Computed values

P-site-doped InP (F-43m) with 7.3×10²⁰ Si atoms per cm³ (3.7% of that sublattice), neutral dopant repeated periodically, cell clamped at the dopant-free r2SCAN+rVV10 lattice, SO coupling ignored by LAK on r²SCAN geometries (remark: not checked against measurements) → valence band maximum relative to the Fermi level 0.178 eV, Fermi level position below the conduction band minimum 1.649 eV
m-phase ZrO₂ (space group P21/c) with 12.5% Ge on the cation sublattice in a clustered, adjacent-site configuration, Zr₂₈Ge₄O₆₄ supercell, cell shape and volume relaxed to zero stress by r²SCAN+rVV10 (remark: not checked against measurements; the monoclinic phase is strongly distorted) → shortest cell edge in the pseudocubic setting 5.072 angstrom, intermediate pseudo-cubic cell parameter 5.108 angstrom, longest pseudocubic lattice constant 5.367 angstrom
hydroxylated bixbyite In2O3(111), with 3.4 bridging OH per nm², reaction O-H* + InCp → O-In* + CpH (first ligand exchange), 1.78 nm² cell by transition-state theory on r²SCAN+rVV10 (remark: this method missed its lab check on barriers; a higher saddle may lie on the way; a lower path may exist) → log10(rate/s⁻¹) per free site from the gas at 1 Torr, 400 °C 1.9, common logarithm of the rate constant in s⁻¹ for the adsorbed reactant to cross the barrier at 100 °C -4.7, common logarithm of the rate constant in s⁻¹ for the adsorbed reactant to cross the barrier at 200 °C -0.9, common logarithm of the rate constant in s⁻¹ for the adsorbed reactant to cross the barrier at 300 °C 1.5, common logarithm of the rate constant in s⁻¹ for the adsorbed reactant to cross the barrier at 400 °C 3.3
bare Ru(0001), MoO2Cl2 adsorbed on a full inhibitor layer of trimethoxy(propyl)silane (bound by Si(nPr)(OMe)3 → SiC6H15O3* + ½ H2; 1.9 per nm²), less one molecule per cell,, 1.57 nm² cell by transition-state theory on optB88-vdW//r²SCAN+rVV10 (remark: not checked against measurements; with estimated vibrations) → Arrhenius parameter E_a of molecular desorption at 400 °C 2.82 eV, common logarithm of k_des in s⁻¹ for the molecularly adsorbed species leaving intact at 250 °C -9.8, common logarithm of k_des in s⁻¹ for the molecularly adsorbed species leaving intact at 400 °C -3.7, common logarithm of k_des in s⁻¹ for the molecularly adsorbed species leaving intact at 550 °C 0.1
underdense amorphous InGaZnO₄ of density 5.53 g/cm³, O atom (bonded to 2 Ga and 1 Zn; 1.80 Å from the defect) at interstitial H (charge -1; as a hydroxyl; nearest metals Zn at 2.5 Å, Zn at 2.5 Å, In at 2.6 Å, Ga at 2.7 Å and Ga at 2.9 Å) by LAK on r²SCAN geometries (remark: such values missed their lab check; a learned potential made the glass; metals trap two of the electrons, and in HSE06 such forms are almost never as stable as charge +1) → nuclear quadrupole coupling constant C_Q of ¹⁷O 3.77 MHz
Ta substitutional at the Mo site of freestanding single-layer 2H-MoTe₂ by dielectric-dependent range-separated hybrid r²SCAN (remark: such values missed their lab check) → acceptor level (0/-1) above E_v 0.71 eV, acceptor level (0/-1) below E_c 1.19 eV, Fermi-level position of the 0/-1 charge-state transition, with the vacuum level as zero -4.69 eV
the gas-phase oxygen transfer Ru(C6H6) + N2O → RuO(C6H6) + N2 by ωB97X-D3(BJ) (ωB97X-V for some structures) → ΔS of reaction at 1 bar and 298 K 4.0 J/(mol K), ZPE contribution to the enthalpy of reaction -2.0 kJ/mol
TiN(111) with a full monolayer of O at the next-layer N lattice sites and 1/3 ML H bonded to O, bis(ethylcyclopentadienyl)ruthenium adsorbed on a full inhibitor layer of trimethoxy(propyl)silane (bound by Si(nPr)(OMe)3 + H* → SiC5H13O2* + CH4O; 1.8 per nm²), lateral cell area 1.62 nm², under 10 Pa of gas by transition-state theory on rev-vdW-DF2//r²SCAN+rVV10 (remark: not checked against measurements; with estimated vibrations) → log10 of the equilibrium fractional coverage by the intact molecule at 250 °C, ignoring reactions -8.5
polar orthorhombic (Pca21) ZrO₂ with Sc on 6.25% of the cation sites and compensating vacancies on 1.56% of the O sites, (111) film, +1% biaxial strain, Zr₃₀Sc₂O₆₃ SQS cell, single domain, axis 1 = long axis, axis 3 ∥ P (fluorite reference) by r²SCAN+rVV10 (remark: not checked against measurements) → effective thin-film piezoelectric coefficient d33,f (substrate-clamped, along the surface normal) -0.56 pm/V
self-trapped holes (a peroxide at charge +2) in amorphous In-Ga-Zn oxide (In:Ga:Zn = 5:1:6), on atoms within a few Å of an O site at the top of the valence band, originally bonded to Zn at 1.96 Å, Zn at 1.98 Å, Zn at 2.00 Å, In at 2.15 Å by HSE06 (relaxed in HSE06) (remark: a learned potential made the glass; not checked against measurements, and a related check on crystals missed; one site in one model; includes a lasting rearrangement of the glass; a lower form of another sort isn't counted) → double donor level (+2/+1) below E_c 0.93 eV, donor level (+1/0) below E_c 1.95 eV, double donor level (+2/+1) above E_v 1.35 eV, donor level (+1/0) above E_v 0.33 eV
low quartz (silica), point defect Re_Si, total spin moment of 4 μB in the -1 charge state and 3 μB in the -2 charge state, with a metastable structure in the -2 charge state by DD-r²SCAN (remark: the spin is unsure; one vibration describes it poorly; such values missed their lab check) → electron–phonon coupling strength (Huang–Rhys factor) in charge state -1, from the geometry of charge state -2 130, effective phonon energy at charge -1, -1/-2 configuration coordinate 18 meV, electron–phonon coupling strength (Huang–Rhys factor) in charge state -2, from the geometry of charge state -1 31, effective phonon energy at charge -2, -1/-2 configuration coordinate 22 meV, emission FWHM at 0 K for hole capture in charge state -2 0.59 eV
gas-phase reaction NiCl2 → NiCl + Cl by PBE0-D3(BJ) → Ni-Cl internuclear distance to the outgoing ligand in the undissociated reactant 2.054 angstrom, Σ(Wiberg-Mayer bond orders) to the leaving ligand 0.73, k_rel (relaxed force constant) of the bond undergoing dissociation 266 N/m, q_Bader(leaving ligand) in the reactant -0.53 e, ΔE_elec for dissociation into unrelaxed fragments 388 kJ/mol
amorphous oxide with a metal composition of In:Ga:Zn = 2:1:3, In atom (bonded to 5 O; 3.78 Å from the defect) at an O vacancy (charge 0; the missing O was bonded to 2 In and 2 Zn; nearest metals Zn at 1.6 Å, In at 1.7 Å, In at 2.4 Å, Zn at 2.4 Å and Zn at 3.7 Å) by LAK on r²SCAN geometries (remark: such values missed their lab check, which had only other elements; a learned potential made the glass) → ¹¹⁵In nuclear quadrupole coupling constant (C_Q) -266 MHz
O-transfer step from adsorbed CCHCHCO to the Ni(111) surface, CCHCHCO* → CCHCHC* + O* by rev-vdW-DF2 (remark: this method missed its lab check) → reaction barrier measured from the adsorbed reactant 1.09 eV
shorted metal-ferroelectric-metal structure of Pca2_1 Hf₀.₅Zr₀.₅O₂(001) with Ti-terminated TiN(111) as top and bottom electrodes, 8 cation planes thick, ordered alloy, rock-salt TiN strained to fit the film, abrupt single-domain model, polarization counted from cubic fluorite, at the interface that the polarization points toward by r²SCAN+rVV10 (remark: not checked against measurements; the film became distorted at an interface; the film reconstructed here) → number of contacts from film O to electrode Ti, normalized by interface area 22.7 per nm², shortest contact distance between film O and electrode Ti atoms 2.08 angstrom, average O–Ti contact length (O in the film, Ti in the electrode) 2.18 angstrom, number of contacts from film Hf to electrode Ti, normalized by interface area 12.6 per nm², shortest contact distance between film Hf and electrode Ti atoms 2.86 angstrom, average Hf–Ti contact length (Hf in the film, Ti in the electrode) 3.27 angstrom
cubic Y2O3 (Ia-3), interstitial Ti, in the growth that favours it most, with chemical potentials relative to the elements of 0 eV for Ti by r²SCAN with HSE06 band edges (remark: a lower state may be missing; not checked against measurements) → formation energy at the VBM for charge state +2 -5.19 eV, formation energy at the VBM for charge state +1 -1.20 eV